When Bi3SbSe2Te4 [Pm] is calculated with rVV10, the formation enthalpy is -0.3 eV/atom.
We ran r2SCAN on Ti3FeIrGa3 [P-6] and found that its mean density of states in a window of roughly ±0.4 eV centred on E_F is 0.513 states/eV per atom, its maximum zone-centre vibrational frequency of the computational cell is 304.7 cm⁻¹ and its enthalpy of mixing ΔH_mix from the P-62m end members Ti3Ir2Ga3 and Ti3Fe2Ga3 is -13.79 meV/atom.
When SrCaSi [P42/mmc] is calculated with PBEsol on HSE06 bands with spin–orbit coupling, the spherically averaged electron mobility μ_n (300 K) is 87.91 cm2/V·s, the mobility of electrons within the basal plane at T = 300 K is 87.29 cm2/V·s, the μ_n (∥ c, T = 300 K) is 89.14 cm2/V·s, the isotropically averaged hole mobility (T = 300 K) is 36.62 cm2/V·s, the hole mobility within the (001) plane at 300 K is 26.05 cm2/V·s and the out-of-plane (c-axis) hole mobility at 300 K is 57.75 cm2/V·s.
When ordered BeTe0.25Se0.75 [Amm2] is calculated with r2SCAN-L, the calculated direct gap E_g,dir is 2.972 eV.
When TiNiGe [Pnma] ((001) plane strained biaxially by -0.75%) is calculated with PBEsol, the lowest optical phonon frequency at Γ (imaginary shown as negative) is 114.0 cm⁻¹.
When CoPdNi2 [P4/mmm] is calculated with PBEsol, the C12 is 169.3 GPa, the C13 is 177.0 GPa, the C33 is 302.4 GPa, the C44 is 138.1 GPa, the largest local magnetic moment (spin contribution) is 1.841 μB and the Hill-averaged Poisson ratio is 0.299.
We ran LDA on Nb2Rh4ZnHg [Cmmm] (remark: doubtful: it includes the strain energy of another functional's geometry) and found that its formation enthalpy is -0.4 eV/atom.
We ran r2SCAN on AgMnInTe3 [P1] ((100) plane strained biaxially by -3%) and found that its net spin moment is 0.0 μB per atom.
When FePS [P21/c] is calculated with r2SCAN, the lowest optical phonon frequency at Γ (imaginary shown as negative) is 203.3 cm⁻¹.
When AgZn3InS5 [P1] (at 2 gigapascals) is calculated with TM, the calculated direct gap E_g,dir is 1.484 eV.
When Mg2CoSn [P63/mmc] (uniaxial strain ε = +2% along [11-20]) is calculated with HSE06, the lowest optical phonon frequency at Γ (imaginary shown as negative) is 82.69 cm⁻¹.
We ran r2SCAN on Ta2VCo2Cu [C2/m] and found that its lowest optical phonon frequency at Γ (imaginary shown as negative) is 88.44 cm⁻¹.